Within DFT (r2SCAN), a (20-21)-oriented surface of Al<sub>2</sub>InN<sub>3</sub> (P6<sub>3</sub>mc) (remark: may be polar) is found to have a surface energy of 1.82 J/m2.